Relaxed structures from a DFT study of interstitial Ru in BiSbTe3 (P2/m)

They can include metastable forms and reference structures, such as a clean host or a free molecule. Learned potentials proposed many of the starting structures, and made any amorphous part.

A periodic cell (Bi20RuSb20Te60, charge +1, atomic moments summing to 0.8 μB), relaxed in r2SCAN+rVV10:
101
Lattice="10.0357 4.3389 -10.3972 -2.5098 13.0166 10.3928 12.5419 4.3389 10.384" pbc="T T T"
Te 10.021 4.354 -10.3
Te 7.597 4.344 -6.644
Te 11.221 6.506 -6.578
Te 9.972 4.33 -3.656
Te 6.333 6.488 -3.717
Te 13.878 6.526 -3.718
Te 9.955 8.682 -3.653
Bi 5.005 4.304 -2.034
Sb 8.78 6.489 -1.965
Bi 12.537 8.686 -1.989
Sb 16.297 6.474 -1.931
Sb 8.697 10.79 -1.935
Te 3.762 2.158 0.045
Te 11.295 6.509 0.029
Te 7.548 8.724 -0.016
Te 11.29 10.871 0.024
Te 15.025 13.014 0.004
Te 7.549 4.347 0.058
Te 3.754 6.507 0.081
Te 15.046 8.65 0.068
Te 7.514 12.999 0.08
Te 11.313 15.192 0.073
Sb 13.888 6.559 1.977
Bi 10.048 8.684 2.048
Sb 13.797 10.858 2.029
Sb 13.803 15.178 2.042
Bi 2.509 4.309 2.067
Bi 9.992 4.308 2.059
Sb 6.279 6.487 2.071
Bi 2.473 8.627 2.065
Bi 17.573 8.699 2.06
Sb 21.345 10.826 2.055
Sb 6.276 10.856 2.068
Bi 10.027 13.011 2.081
Bi 17.555 13.032 2.06
Sb 6.289 15.186 2.052
Bi 10.022 17.348 2.081
Te 5.095 4.349 3.737
Te 5.069 8.667 3.728
Te 12.624 8.677 3.708
Te 5.061 13.014 3.73
Te 12.616 13.02 3.736
Te 20.141 13.036 3.704
Te 12.619 17.363 3.737
Te 1.193 6.502 3.8
Te 8.733 6.513 3.783
Te 16.256 6.53 3.776
Te 8.716 10.838 3.801
Te 16.24 10.859 3.778
Te 8.717 15.182 3.812
Te 16.249 15.194 3.774
Te 7.497 4.367 6.718
Te 3.818 6.524 6.666
Te 11.348 6.562 6.673
Te 14.978 8.649 6.725
Te 7.465 8.691 6.737
Te -0.157 8.87 6.691
Te 3.889 10.862 6.677
Te 11.363 10.872 6.673
Te 7.46 13.024 6.745
Te 14.979 13.015 6.726
Te 18.852 15.136 6.677
Te 3.804 15.176 6.661
Te 11.362 15.2 6.659
Te 15.009 17.363 6.735
Bi 10.066 4.404 8.362
Sb 6.287 6.524 8.37
Sb 13.768 6.553 8.411
Bi 2.545 8.726 8.374
Bi 10.04 8.728 8.414
Bi 2.524 13.001 8.355
Bi 10.046 13.044 8.39
Bi 17.542 12.98 8.4
Sb 13.795 15.194 8.416
Bi 17.576 17.296 8.403
Bi 10.05 17.374 8.385
Sb 6.287 10.87 8.459
Sb 13.758 10.908 8.464
Sb 6.299 15.192 8.473
Sb -1.268 10.851 8.614
Te 8.794 6.502 10.387
Te 12.552 8.679 10.43
Te 8.795 10.872 10.444
Te 5.003 13.022 10.428
Te 12.562 13.012 10.388
Te 8.759 15.193 10.4
Te 16.322 15.209 10.391
Te 12.559 17.379 10.384
Te 16.313 19.52 10.435
Sb 11.336 10.814 12.398
Bi 7.479 13.059 12.445
Sb 3.752 15.171 12.418
Bi 15.034 17.419 12.417
Sb 11.297 15.177 12.674
Te 10.075 13.002 14.213
Te 6.185 15.194 14.192
Te 10.099 17.358 14.237
Te 13.797 15.199 14.307
Ru 11.298 15.182 15.443
Te 9.014 15.184 17.03
Te 12.397 17.209 17.09

A periodic cell (Bi10RuSb10Te30, charge +2), relaxed in r2SCAN+rVV10:
51
Lattice="-7.5259 8.6777 0.0044 5.0161 4.3389 10.3884 2.5098 8.6777 -10.3928" pbc="T T T"
Sb 1.276 10.734 -8.39
Bi -2.441 13.031 -8.341
Te 0.085 8.681 -6.687
Te 0.15 12.908 -6.712
Te -3.73 15.221 -6.569
Te 3.774 10.789 -6.517
Ru -2.501 17.361 -5.288
Te -1.306 15.314 -3.852
Te -1.174 6.517 -3.799
Te 2.651 8.695 -3.794
Te -1.179 10.887 -3.764
Te -1.322 19.415 -3.8
Te -5.141 12.96 -3.72
Te 2.355 13.139 -3.7
Sb -6.322 10.757 -2.056
Sb 1.265 6.421 -2.018
Bi -2.426 8.67 -2.041
Sb 1.234 10.96 -2.021
Bi -2.598 12.978 -2.04
Bi 4.962 13.021 -2.05
Sb 1.237 15.305 -2.046
Bi -2.508 17.348 -1.896
Te -3.787 6.505 -0.099
Te -3.74 10.889 -0.057
Te -0.036 21.657 -0.066
Te 0.017 4.438 -0.022
Te 0.005 8.675 -0.012
Te -0.001 12.916 -0.017
Te 3.77 15.181 -0.024
Te 3.743 6.452 0.051
Te 3.783 10.863 0.087
Te 0.044 17.383 0.066
Bi 2.597 4.352 2.049
Sb -1.221 6.401 1.987
Bi -5.012 8.692 2.014
Bi 2.441 8.684 2.029
Sb -1.256 10.928 1.98
Sb 6.263 10.9 1.953
Sb -1.21 15.265 2.049
Bi 2.455 13.017 2.053
Te 1.185 6.469 3.743
Te 5.103 8.675 3.674
Te -2.387 13.041 3.718
Te -2.564 8.656 3.772
Te 1.184 10.841 3.776
Te 1.235 15.224 3.777
Te 3.784 6.465 6.592
Te -0.066 8.686 6.665
Te -0.085 13.009 6.703
Bi 2.565 8.685 8.33
Sb -1.23 10.79 8.414

A periodic cell (Bi10RuSb10Te30, charge +2), relaxed in r2SCAN+rVV10 with forces of up to 0.16 eV/Å left:
51
Lattice="-7.5259 8.6777 0.0044 5.0161 4.3389 10.3884 2.5098 8.6777 -10.3928" pbc="T T T"
Sb 1.323 10.72 -8.419
Bi -2.461 13.029 -8.318
Te 0.18 8.557 -6.722
Te 3.729 10.797 -6.652
Te 0.02 12.977 -6.615
Te -3.734 15.131 -6.523
Ru -2.446 13.026 -5.368
Te -1.151 6.535 -3.765
Te -1.29 10.978 -3.847
Te -4.824 13.024 -3.813
Te -1.303 15.047 -3.785
Te 2.39 8.781 -3.706
Te 2.497 13.004 -3.724
Sb 1.248 10.93 -2.085
Bi 5.109 13.012 -2.051
Sb 1.257 6.604 -2.024
Bi -2.56 8.601 -2.001
Sb -6.23 10.738 -2.033
Sb 1.317 15.107 -1.989
Bi -2.526 17.372 -2.016
Bi -2.488 13.009 -1.848
Te 3.774 15.159 -0.104
Te 0.006 17.295 -0.053
Te 0.05 4.318 -0.017
Te -3.7 6.522 -0.04
Te 0.039 8.555 -0.021
Te -7.458 8.771 -0.034
Te 3.812 10.829 -0.031
Te -3.744 10.778 0.055
Te 0.078 13.025 0.072
Te -3.718 15.2 0.091
Sb -1.216 15.219 1.939
Bi 2.489 4.331 2.037
Sb -1.221 6.55 1.989
Sb 6.301 10.727 1.958
Bi -4.893 8.675 2.063
Bi 2.485 8.668 2.071
Sb -1.185 10.895 2.053
Bi 2.592 13.048 2.07
Te -2.353 8.666 3.732
Te 5.148 8.682 3.685
Te -2.387 12.988 3.681
Te 1.231 6.488 3.781
Te 1.265 10.872 3.784
Te 1.288 15.19 3.864
Te 3.884 6.504 6.585
Te -3.699 10.781 6.597
Te -0.048 8.652 6.699
Te -0.089 12.929 6.672
Bi 2.635 8.65 8.35
Sb -1.272 10.74 8.316

A periodic cell (Bi20RuSb20Te60, atomic moments summing to 1.6 μB), relaxed in r2SCAN+rVV10:
101
Lattice="10.0357 4.3389 -10.3972 -2.5098 13.0166 10.3928 12.5419 4.3389 10.384" pbc="T T T"
Te 7.555 4.269 -6.688
Te 11.218 6.516 -6.655
Te 6.356 6.458 -3.819
Te 13.847 6.527 -3.761
Te 9.955 4.355 -3.696
Te 9.958 8.684 -3.683
Bi 4.996 4.37 -2.04
Sb 8.768 6.507 -2.001
Sb 16.274 6.513 -2.006
Bi 12.544 8.685 -2.027
Sb 8.757 10.861 -1.996
Te 3.74 2.193 0
Te 7.497 4.357 0
Te 11.272 6.514 -0.01
Te 3.696 6.602 -0.024
Te 7.569 8.674 0.037
Te 15.03 8.681 0
Te 22.556 8.673 -0.006
Te 11.272 10.847 -0.001
Te 18.807 10.844 -0.009
Te 7.486 12.998 -0.018
Te 15.044 13.022 -0.006
Te 11.271 15.191 -0.002
Bi 10.002 4.34 2.002
Bi 2.48 4.358 2.035
Sb 6.269 6.526 1.994
Sb 13.8 6.508 1.982
Bi 10.017 8.688 2.034
Bi 17.56 8.656 2.018
Sb 6.267 10.83 2.006
Sb 13.78 10.825 2.013
Sb 21.339 10.863 1.955
Bi 9.98 13.027 2
Bi 17.537 13.014 2.007
Sb 6.247 15.191 2.005
Sb 13.79 15.191 1.979
Bi 10.002 17.361 2.024
Bi 2.471 8.674 2.188
Te 5.072 4.334 3.686
Te 8.691 6.497 3.73
Te 16.232 6.482 3.732
Te 5.096 8.666 3.74
Te 12.597 8.735 3.717
Te 16.261 10.817 3.724
Te 8.684 10.854 3.738
Te 5.061 12.986 3.685
Te 12.551 13.031 3.664
Te 20.122 13.003 3.675
Te 8.687 15.189 3.738
Te 16.247 15.212 3.709
Te 12.59 17.353 3.667
Te 1.16 6.471 3.827
Te 15.074 13.039 6.257
Te 11.334 6.518 6.638
Te 11.284 10.876 6.573
Te 11.299 15.195 6.576
Te 18.899 15.241 6.564
Te 7.441 4.349 6.715
Te 3.817 6.521 6.652
Te -0.077 8.691 6.718
Te 7.45 8.693 6.722
Te 14.986 8.674 6.656
Te 3.824 10.861 6.663
Te 7.451 13.036 6.725
Te 3.803 15.202 6.66
Te 14.972 17.376 6.658
Sb 13.669 10.744 8.345
Bi 10.053 13.026 8.35
Bi 17.709 13.019 8.268
Bi 17.533 17.322 8.346
Bi 10.025 17.367 8.342
Bi 10.03 4.334 8.364
Sb 6.244 6.508 8.418
Sb 13.767 6.504 8.39
Bi 2.514 8.683 8.375
Bi 10.026 8.688 8.353
Sb -1.294 10.843 8.414
Sb 6.25 10.852 8.423
Bi 2.505 13.028 8.377
Sb 6.241 15.191 8.403
Sb 13.672 15.295 8.369
Ru 14.944 13.01 8.776
Te 8.796 10.859 10.394
Te 5.006 13.033 10.389
Te 12.591 13.019 10.405
Te 16.249 15.09 10.364
Te 8.791 15.203 10.382
Te 16.29 19.49 10.372
Te 12.479 8.599 10.475
Te 12.47 17.444 10.471
Sb 11.291 10.833 12.422
Bi 7.518 13.04 12.394
Sb 3.759 15.2 12.381
Sb 11.292 15.201 12.41
Bi 15.012 17.336 12.425
Te 10.081 13.011 14.087
Te 6.192 15.184 14.127
Te 10.075 17.349 14.065
Te 13.696 15.203 14.209
Te 8.82 15.178 17.046
Te 12.453 17.369 17.108

A periodic cell (Bi10RuSb10Te30, atomic moments summing to 1.5 μB), relaxed in r2SCAN+rVV10 with forces of up to 0.14 eV/Å left:
51
Lattice="-7.5259 8.6777 0.0044 5.0161 4.3389 10.3884 2.5098 8.6777 -10.3928" pbc="T T T"
Sb 1.245 10.887 -8.344
Bi -2.443 13.06 -8.34
Te 0.139 13.045 -6.661
Te -0.093 8.675 -6.569
Te 3.717 10.839 -6.599
Te -3.815 15.174 -6.612
Ru -2.511 8.694 -5.026
Te -1.195 6.536 -3.843
Te -1.192 10.837 -3.848
Te -1.204 15.166 -3.771
Te 2.45 8.667 -3.677
Te 2.447 13.033 -3.674
Te -5.114 13.07 -3.651
Bi -2.464 8.653 -2.103
Bi -2.505 12.966 -2.065
Sb 1.29 10.805 -1.964
Bi 5.086 13.004 -2.022
Sb 1.241 15.141 -2.012
Bi -2.457 17.348 -2.034
Sb 1.29 6.541 -1.932
Sb -6.253 10.897 -1.937
Te 0.001 4.283 0.003
Te -7.506 8.683 0.023
Te 3.784 10.823 -0.049
Te -0.013 12.991 -0.038
Te -3.744 15.193 0.028
Te 3.786 15.219 -0.024
Te 0.037 17.412 0.036
Te -3.738 6.479 0.052
Te 0.056 8.706 0.054
Te -3.738 10.86 0.075
Bi 2.514 13.026 1.938
Bi 2.494 4.331 2.047
Sb -1.182 6.557 2.046
Bi -5.047 8.684 2.042
Sb 6.296 10.785 1.999
Sb -1.251 10.881 1.98
Sb -1.247 15.136 2.003
Bi 2.532 8.703 2.076
Te 5.173 8.605 3.688
Te -2.397 8.665 3.692
Te -2.427 13.013 3.698
Te 1.246 6.539 3.816
Te 1.296 10.96 3.818
Te 1.316 15.066 3.816
Te 3.862 6.508 6.644
Te -3.671 10.845 6.641
Te 0.009 13.036 6.632
Te -0.092 8.682 6.693
Bi 2.504 8.66 8.333
Sb -1.212 10.805 8.42

A periodic cell (Bi10RuSb10Te30, atomic moments summing to 1.5 μB), relaxed in r2SCAN+rVV10 with forces of up to 0.21 eV/Å left:
51
Lattice="-7.5259 8.6777 0.0044 5.0161 4.3389 10.3884 2.5098 8.6777 -10.3928" pbc="T T T"
Ru -3.86 15.191 -8.824
Sb 1.279 10.848 -8.406
Bi -2.445 12.871 -8.375
Te 0.077 8.735 -6.657
Te 0.12 13.01 -6.711
Te 3.672 10.909 -6.605
Te -3.681 15.202 -6.287
Te -1.234 6.509 -3.779
Te -1.291 10.833 -3.795
Te -1.146 15.208 -3.789
Te 2.401 8.709 -3.695
Te -5.14 13.025 -3.695
Te 2.399 13.049 -3.675
Bi -2.531 8.685 -2.062
Sb -6.3 10.825 -2.055
Bi -2.499 13 -2.077
Bi 5.035 12.982 -2.064
Bi -2.486 17.364 -2.105
Sb 1.209 6.498 -2.005
Sb 1.24 10.848 -1.969
Sb 1.256 15.185 -2.011
Te -3.748 10.926 -0.099
Te 3.642 10.853 -0.118
Te 3.832 15.1 -0.096
Te -0.033 4.339 -0.037
Te -3.942 6.509 -0.021
Te 3.758 6.538 -0.045
Te -0.05 8.685 -0.042
Te -0.004 13.067 -0.037
Te 0.027 17.457 -0.035
Te 0.031 21.611 -0.028
Sb -1.278 6.518 1.939
Bi 2.473 4.377 1.982
Bi 2.495 8.696 1.98
Sb -1.245 10.883 1.954
Sb 6.096 10.881 2.019
Bi 2.474 13.05 2.025
Sb -1.246 15.251 1.96
Bi -4.956 8.854 2.068
Te -2.454 13.027 3.631
Te 1.172 6.523 3.689
Te 5.078 8.633 3.717
Te -2.37 8.674 3.68
Te 1.206 10.861 3.722
Te 1.143 15.173 3.774
Te -3.769 10.835 6.482
Te 3.758 6.514 6.593
Te -0.068 8.658 6.599
Te -0.121 13.062 6.604
Sb -1.305 10.825 8.157
Bi 2.481 8.658 8.329

A periodic cell (Bi20RuSb20Te60, charge -2), relaxed in r2SCAN+rVV10:
101
Lattice="10.0357 4.3389 -10.3972 -2.5098 13.0166 10.3928 12.5419 4.3389 10.384" pbc="T T T"
Te 7.686 4.309 -6.711
Te 11.251 6.494 -6.661
Te 6.374 6.503 -3.766
Te 13.909 6.479 -3.765
Te 10.02 4.364 -3.675
Te 9.974 8.69 -3.71
Bi 5.077 4.34 -2.03
Sb 8.795 6.537 -2.033
Sb 16.322 6.485 -2.048
Bi 12.618 8.631 -1.955
Sb 8.81 10.807 -1.995
Te 15.229 8.664 -0.13
Te 3.783 2.177 -0.014
Te 7.552 4.364 0.021
Te 3.782 6.507 -0.008
Te 11.272 6.49 -0.004
Te 7.52 8.685 -0.025
Te 11.343 10.791 0.014
Te 18.835 10.82 -0.011
Te 7.553 13.007 -0.022
Ru 12.949 8.373 1.245
Sb 21.36 10.851 1.949
Sb 6.32 15.174 1.946
Bi 2.515 4.332 2.021
Sb 14.03 6.264 1.995
Sb 6.334 6.496 1.972
Bi 2.523 8.668 2.013
Sb 6.308 10.835 1.993
Bi 17.546 12.949 2.023
Bi 10.048 17.352 1.994
Bi 10.055 4.332 2.067
Bi 17.632 8.627 2.065
Bi 10.1 8.661 2.105
Bi 10.059 13.011 2.072
Sb 13.764 15.147 2.076
Sb 13.853 10.673 2.168
Te 20.133 12.988 3.647
Te 5.1 4.335 3.672
Te 1.195 6.493 3.736
Te 5.101 8.679 3.68
Te 5.11 13.002 3.682
Te 8.731 15.185 3.715
Te 12.624 17.378 3.671
Te 8.713 6.467 3.794
Te 16.365 6.492 3.84
Te 16.363 10.734 3.811
Te 8.659 10.915 3.78
Te 12.526 13.193 3.803
Te 16.249 15.122 3.751
Te 12.505 8.809 3.9
Te 3.852 6.522 6.613
Te 11.364 6.508 6.637
Te 15.022 12.918 6.633
Te 3.873 15.188 6.646
Te 11.345 15.22 6.636
Te 18.916 15.177 6.631
Te 15.032 17.279 6.636
Te 7.471 4.335 6.681
Te -0.053 8.672 6.699
Te 7.481 8.736 6.686
Te 15.023 8.664 6.698
Te 3.84 10.833 6.658
Te 11.338 10.889 6.658
Te 7.479 13.069 6.713
Bi 10.041 4.321 8.349
Bi 17.588 17.324 8.348
Sb 13.814 6.517 8.374
Sb 6.254 6.556 8.361
Bi 2.53 8.641 8.356
Bi 10.046 8.681 8.365
Sb -1.255 10.813 8.414
Sb 13.82 10.891 8.354
Bi 2.54 13.005 8.369
Bi 10.035 13.048 8.363
Bi 17.595 13.004 8.351
Sb 6.292 15.154 8.4
Sb 13.801 15.217 8.352
Bi 10.078 17.357 8.384
Sb 6.229 10.788 8.466
Te 5.034 8.668 10.332
Te 12.643 17.241 10.291
Te 12.554 8.668 10.392
Te 1.27 10.832 10.381
Te 8.777 10.832 10.399
Te -2.493 13.001 10.384
Te 5.035 13.03 10.378
Te 12.556 13.004 10.393
Te 8.789 15.19 10.426
Te 16.304 15.168 10.363
Te 16.334 19.494 10.377
Sb 11.317 10.834 12.342
Bi 7.5 12.987 12.416
Sb 3.801 15.195 12.361
Sb 11.299 15.15 12.408
Bi 15.095 17.334 12.444
Te 10.101 12.98 14.067
Te 6.194 15.154 14.146
Te 13.748 15.158 14.144
Te 10.072 17.295 14.154
Te 8.857 15.174 17.027
Te 12.497 17.362 17.098

A periodic cell (Bi20RuSb20Te60, charge -2), relaxed in r2SCAN+rVV10:
101
Lattice="10.0357 4.3389 -10.3972 -2.5098 13.0166 10.3928 12.5419 4.3389 10.384" pbc="T T T"
Te 7.682 4.353 -6.65
Te 11.235 6.523 -6.631
Te 6.306 6.527 -3.752
Te 13.798 6.604 -3.758
Te 9.981 4.376 -3.66
Te 9.855 8.705 -3.706
Bi 12.451 8.702 -2.061
Bi 5.039 4.355 -2.018
Sb 8.744 6.525 -1.983
Sb 16.277 6.6 -2.038
Sb 8.738 10.865 -1.964
Ru 17.057 8.799 -0.91
Te 3.779 2.183 0.011
Te 7.523 4.359 0.013
Te 3.772 6.523 0.015
Te 11.238 6.523 0.019
Te 7.511 8.699 0.012
Te 11.247 10.882 0.003
Te 7.511 13.036 0.008
Te 15.008 13.041 0.019
Te 14.71 8.688 0.183
Bi 2.485 4.352 2.03
Sb 6.276 6.51 2.012
Sb 13.788 6.454 2.028
Bi 2.496 8.701 2.034
Bi 10.022 8.703 2.04
Bi 17.522 8.708 1.958
Sb 21.353 10.827 2.022
Sb 6.284 10.893 1.985
Sb 13.76 10.902 2.044
Bi 17.539 13.003 1.972
Bi 10.012 13.053 2.034
Sb 6.292 15.25 2.022
Sb 13.801 15.168 2.019
Bi 10.036 17.376 2.027
Bi 10.03 4.328 2.057
Te 20.101 12.992 3.648
Te 5.083 4.35 3.696
Te 1.171 6.514 3.745
Te 16.202 6.498 3.746
Te 5.08 8.686 3.691
Te 12.595 8.683 3.705
Te 16.188 10.885 3.723
Te 5.083 13.047 3.697
Te 16.269 15.139 3.726
Te 12.624 17.399 3.711
Te 8.717 6.519 3.764
Te 8.717 10.892 3.752
Te 12.55 13.146 3.761
Te 8.712 15.216 3.758
Te 15.091 17.183 6.548
Te 3.744 6.48 6.623
Te 11.416 6.54 6.593
Te 7.565 8.863 6.574
Te 3.831 10.861 6.63
Te 11.39 10.903 6.633
Te 18.873 15.192 6.636
Te 11.345 15.259 6.64
Te 7.53 4.342 6.672
Te -0.077 8.689 6.716
Te 14.997 8.701 6.71
Te 14.981 13.012 6.706
Te 7.468 13.081 6.715
Te 3.838 15.213 6.652
Bi 10.077 4.347 8.291
Bi 2.503 8.679 8.343
Bi 10.042 8.707 8.28
Sb 6.299 10.849 8.338
Sb 13.837 15.241 8.308
Bi 17.545 17.353 8.293
Sb 13.799 6.534 8.405
Sb 6.163 6.597 8.425
Sb -1.257 10.852 8.416
Sb 13.788 10.861 8.419
Bi 2.53 13.022 8.378
Bi 17.561 13.027 8.371
Bi 10.067 13.057 8.372
Sb 6.258 15.206 8.428
Bi 10.049 17.413 8.376
Te 8.85 6.502 10.356
Te 12.553 8.669 10.371
Te 8.788 10.847 10.356
Te 1.271 10.872 10.398
Te -2.465 13.02 10.414
Te 5.023 13.038 10.395
Te 12.546 13.021 10.396
Te 8.785 15.206 10.399
Te 16.301 15.207 10.391
Te 12.54 17.384 10.434
Te 16.318 19.563 10.38
Sb 11.3 10.868 12.354
Bi 7.522 12.995 12.414
Sb 3.781 15.164 12.4
Sb 11.316 15.226 12.363
Bi 15.041 17.395 12.414
Te 10.098 12.966 14.054
Te 13.733 15.208 14.132
Te 10.057 17.246 14.137
Te 6.213 15.153 14.153
Te 8.896 15.147 17.001
Te 12.488 17.366 17.099

A periodic cell (Bi10RuSb10Te30, charge -2), relaxed in r2SCAN+rVV10 with forces of up to 0.18 eV/Å left:
51
Lattice="-7.5259 8.6777 0.0044 5.0161 4.3389 10.3884 2.5098 8.6777 -10.3928" pbc="T T T"
Te -4.986 17.346 -10.299
Sb 1.35 10.896 -8.355
Bi -2.491 12.993 -8.318
Te 0.122 13.002 -6.659
Te 0.149 8.648 -6.646
Te 3.777 10.835 -6.571
Te -3.721 15.23 -6.626
Te -1.434 6.573 -3.982
Ru 0.127 4.287 -3.94
Te -4.749 13.065 -3.927
Te 2.424 8.658 -3.704
Te -1.185 10.845 -3.664
Te -1.134 15.167 -3.704
Te 2.46 12.993 -3.605
Sb -6.407 11.051 -2.412
Sb 1.082 6.175 -2.301
Sb 1.273 10.752 -2.006
Bi -2.508 17.295 -2
Bi -2.528 8.686 -1.904
Bi 5.06 12.98 -1.911
Sb 1.32 15.208 -1.936
Bi -2.382 13.031 -1.84
Te -3.741 6.491 0.041
Te 3.818 10.824 0.025
Te -3.749 10.859 -0.003
Te 0.035 17.359 0.018
Te 0.023 8.651 0.077
Te 0.06 12.998 0.056
Te -3.71 15.178 0.095
Te 3.814 15.194 0.06
Te 0.027 4.345 0.205
Sb -1.223 10.778 1.925
Sb 6.385 10.954 1.949
Sb -1.216 6.493 1.973
Bi -4.911 8.672 2.039
Sb -1.253 15.145 2.007
Bi 2.513 8.693 2.113
Bi 2.585 13.059 2.084
Bi 2.541 4.35 2.159
Te 5.142 8.653 3.743
Te -2.343 12.986 3.739
Te 1.167 6.519 3.797
Te -2.399 8.711 3.75
Te 1.198 10.839 3.751
Te 1.28 15.162 3.813
Te 3.619 6.339 6.384
Te -3.712 10.841 6.695
Te -0.016 12.991 6.667
Te -0.04 8.672 6.758
Bi 2.805 8.655 8.227
Sb -1.207 10.844 8.386

A periodic cell (Bi20RuSb20Te60, charge -2), relaxed in r2SCAN+rVV10:
101
Lattice="10.0357 4.3389 -10.3972 -2.5098 13.0166 10.3928 12.5419 4.3389 10.384" pbc="T T T"
Te 10.041 4.352 -10.325
Te 7.578 4.299 -6.68
Te 11.226 6.489 -6.584
Te 9.967 4.358 -3.676
Te 6.339 6.482 -3.701
Te 13.87 6.539 -3.744
Te 9.979 8.708 -3.671
Sb 8.784 6.542 -1.979
Sb 16.282 6.497 -1.98
Bi 12.565 8.695 -1.998
Sb 8.76 10.87 -1.97
Bi 5.069 4.341 -1.862
Te 7.543 4.343 0.008
Te 3.717 6.495 0.032
Te 11.287 6.517 0.008
Te 7.507 8.683 -0.011
Te 15.053 8.689 0.014
Te 11.285 10.851 0.01
Te 7.517 13.03 -0.007
Te 15.058 13.026 0.021
Te 11.283 15.202 0.016
Te 3.753 2.17 0.065
Sb 6.19 6.508 1.929
Sb 13.839 6.449 1.992
Bi 9.973 8.653 2.021
Bi 17.594 8.726 1.989
Sb 6.246 10.876 1.97
Sb 13.827 10.864 1.985
Sb 21.353 10.873 2.006
Bi 10.015 13.022 2.008
Bi 17.575 13.051 2.02
Sb 13.82 15.205 1.974
Sb 6.319 15.264 1.95
Bi 2.487 4.329 2.08
Bi 10.042 4.336 2.124
Bi 2.496 8.668 2.052
Bi 10.03 17.363 2.066
Te 5.101 4.339 3.697
Te 8.653 6.509 3.73
Te 16.263 6.474 3.714
Te 5.076 8.665 3.672
Te 12.604 8.666 3.709
Te 8.647 10.849 3.712
Te 16.265 10.882 3.719
Te 5.061 12.992 3.683
Te 12.607 13.037 3.667
Te 20.123 13.001 3.726
Te 16.242 15.199 3.743
Te 12.62 17.35 3.695
Te 1.185 6.516 3.791
Te 8.708 15.173 3.754
Te 11.165 10.984 6.345
Te 11.173 6.391 6.357
Ru 12.666 8.675 6.392
Te 15.307 8.72 6.39
Te 14.956 13.038 6.635
Te 18.877 15.178 6.647
Te 3.847 6.533 6.671
Te -0.073 8.711 6.733
Te 7.498 8.697 6.726
Te 3.825 10.876 6.672
Te 7.474 13.026 6.744
Te 3.81 15.223 6.689
Te 11.324 15.191 6.654
Te 14.964 17.367 6.713
Te 7.485 4.351 6.753
Sb 13.624 6.78 7.992
Sb 13.612 10.571 8
Bi 10.319 8.684 8.16
Bi 17.489 12.984 8.337
Bi 17.561 17.341 8.35
Sb 6.3 6.538 8.406
Bi 2.518 8.697 8.382
Sb 6.293 10.835 8.396
Sb -1.268 10.926 8.377
Bi 2.471 13.052 8.363
Sb 13.773 15.131 8.373
Sb 6.251 15.184 8.408
Bi 10.041 17.37 8.367
Bi 10.035 4.344 8.456
Bi 10.035 13.033 8.459
Te 16.276 15.166 10.349
Te 8.811 6.546 10.425
Te 8.811 10.844 10.392
Te 5.015 13.037 10.384
Te 12.545 12.981 10.416
Te 8.775 15.189 10.37
Te 12.536 17.35 10.388
Te 16.314 19.532 10.378
Te 12.531 8.677 10.543
Sb 11.334 15.081 12.329
Sb 3.732 15.179 12.347
Sb 11.308 10.799 12.387
Bi 7.539 13.003 12.414
Bi 15.051 17.329 12.423
Te 10.097 13.037 14.099
Te 13.718 15.165 14.128
Te 10.13 17.323 14.079
Te 6.227 15.176 14.158
Te 12.469 17.373 17.032
Te 8.824 15.227 17.064

A periodic cell (Bi20RuSb20Te60, charge -1, atomic moments summing to 0.8 μB), relaxed in r2SCAN+rVV10:
101
Lattice="10.0357 4.3389 -10.3972 -2.5098 13.0166 10.3928 12.5419 4.3389 10.384" pbc="T T T"
Te 7.595 4.332 -6.712
Te 11.227 6.533 -6.641
Te 10.062 4.48 -3.808
Te 6.34 6.519 -3.771
Te 13.899 6.552 -3.765
Te 9.987 8.73 -3.691
Bi 4.998 4.347 -2.062
Sb 8.81 6.517 -2.068
Sb 16.298 6.512 -1.98
Bi 12.585 8.709 -2.03
Sb 8.773 10.858 -1.974
Te 3.735 2.195 0.003
Te 7.474 4.376 0.029
Te 3.786 6.523 0.006
Te 11.3 6.502 -0.042
Te 7.539 8.688 -0.007
Te 15.064 8.68 -0.011
Te 11.305 10.866 -0.008
Te 7.532 13.026 0.001
Te 11.252 15.196 0.008
Sb 13.818 6.515 1.946
Bi 10.023 4.323 1.963
Bi 2.486 4.364 2.035
Sb 6.28 6.496 2.028
Bi 2.526 8.686 2.035
Bi 10.031 8.659 2.002
Bi 17.555 8.684 2.017
Sb 6.3 10.823 1.996
Sb 13.826 10.876 1.973
Sb 21.344 10.866 1.972
Bi 10.038 13 2.042
Bi 17.568 13.033 2.006
Sb 13.785 15.121 2.029
Sb 6.282 15.174 2.004
Bi 10.024 17.371 2.036
Te 12.623 8.646 3.635
Te 5.038 4.437 3.748
Te 8.756 6.471 3.725
Te 16.229 6.504 3.728
Te 5.106 8.717 3.717
Te 8.729 10.812 3.747
Te 16.253 10.857 3.73
Te 12.574 12.899 3.741
Te 5.09 13.016 3.683
Te 20.145 13.021 3.677
Te 16.215 15.162 3.746
Te 12.594 17.355 3.705
Te 1.191 6.527 3.761
Te 8.726 15.182 3.751
Te 11.35 6.516 6.642
Te 3.825 6.568 6.642
Te 7.571 8.517 6.572
Te 11.421 10.797 6.605
Te 3.782 10.936 6.634
Te 3.715 15.168 6.588
Te 11.424 15.207 6.592
Te 18.895 15.2 6.634
Te 7.461 4.33 6.714
Te -0.05 8.709 6.73
Te 14.97 8.685 6.693
Te 7.564 13.025 6.695
Te 15.006 13.021 6.697
Te 14.997 17.369 6.703
Sb 6.305 6.545 8.33
Bi 10.038 8.674 8.32
Sb 6.28 10.933 8.283
Bi 2.405 13.048 8.308
Bi 10.127 13.001 8.296
Bi 10.041 17.369 8.276
Bi 10.04 4.335 8.37
Sb 13.754 6.512 8.416
Bi 2.529 8.729 8.384
Sb -1.287 10.846 8.408
Sb 13.81 10.841 8.397
Bi 17.584 13.016 8.361
Sb 13.812 15.205 8.394
Sb 6.095 15.321 8.433
Bi 17.583 17.356 8.359
Ru 6.983 13.186 9.479
Te 8.823 15.159 10.334
Te 12.538 4.35 10.392
Te 8.781 6.518 10.389
Te 5.043 8.744 10.392
Te 12.544 8.684 10.39
Te 8.793 10.888 10.382
Te 12.595 13.009 10.405
Te 16.327 15.187 10.39
Te 12.553 17.335 10.365
Te 16.32 19.529 10.389
Te 4.67 13.014 10.58
Sb 11.314 10.875 12.387
Bi 7.497 13.02 12.416
Sb 3.715 15.239 12.441
Sb 11.325 15.153 12.401
Bi 15.033 17.359 12.4
Te 10.076 17.333 14.03
Te 10.178 13.005 14.109
Te 6.168 15.207 14.11
Te 13.738 15.191 14.134
Te 8.818 15.192 17.024
Te 12.363 17.372 17.064
